Calculated properties

Ta2V3Si (space group P63/mmc), (21-30) surface by PBEsol → specific surface energy 2.94 J/m²
bcc Co, (321) surface by r²SCAN → specific surface energy 2.72 J/m²; vs experiment: Co (Fm-3m): mean surface energy = 1.95 J/m² (solid at melting point)
monoclinic tridymite (SiO₂) (space group Cc, No. 9), (10-1) surface by r²SCAN (remark: may be polar) → specific surface energy 2.22 J/m²; vs experiment: SiO2 (amorphous, fused silica): mean surface energy = 0.3 J/m² (approximate, solid-vapour)
Zr₆N (space group P-31m, No. 162), (11-21) surface by r2SCAN+rVV10 → specific surface energy 2.03 J/m²